Calculated properties

| Crystal | Space group | Theory | Computed bandgap [eV] |
|---|---|---|---|
| FrK2Ag3Sb2 | R-3m | HSE06 | 1.67 |